Calculated properties

Crystal; Space group; System; Method; Remark; RPA adsorption energy of H [eV]
hexagonal Sn5Rh6B2; P-62m; (10-10) facet, sites: 1; RPA, on RPBE's structures; -; -0.33
hexagonal PtLuP; P-6m2; (10-11) facet, sites: 1; RPA, on RPBE's structures; -; -0.66
orthorhombic PtSi; Pnma; (011) facet, sites: 1; RPA, on RPBE's structures; -; -0.72
orthorhombic IrNiSi2; Pmn21; (101) facet, sites: 1; RPA, on RPBE's structures; -; -0.75
Cu2PtSiSe4; I-42m; (101) surface, sites: 1; RPA, on RPBE's structures; -; -0.51
tetragonal ZrHfCN; P4/nmm; (001) facet, sites: 1; RPA, on RPBE's structures; -; 0.28
trigonal Al3Pt2Ni; P-3m1; (11-20) facet, sites: 1; RPA, on RPBE's structures; -; -0.04
monoclinic WTiAs4; C2/m; (001) facet, sites: 1; RPA, on RPBE's structures; -; 0.03
tetragonal CuAg2SbSe4; I-42m; (001) facet, sites: 1; RPA, on RPBE's structures; relaxed again to a volume 10% larger than its try's; 0.13
tetragonal NbN; P4/nmm; (001) facet, sites: 1; RPA, on RPBE's structures; -; -0.04
orthorhombic Mo2C; Pnnm; (011) facet, sites: 1; RPA, on RPBE's structures; -; -0.53
rhombohedral Al7Ta4Zr2; R-3m; (0001) facet, sites: 1; RPA, on RPBE's structures; -; -0.39